Computed values

- Al1 As2 In2 P1 (P3m1, trigonal), neutral In on the As site (site 2 of 4), 48-atom cell, from the pure elements: HSE06 (remark: doubtful: it includes the strain energy of another functional's geometry) E<sub>form</sub> 3.31 eV
- Co8 Mo3 Sc1 (C2, monoclinic), far pair: r2SCAN+rVV10 (remark: doubtful: it includes the strain energy of another functional's geometry) pair binding energy (negative = bound) -2.177 eV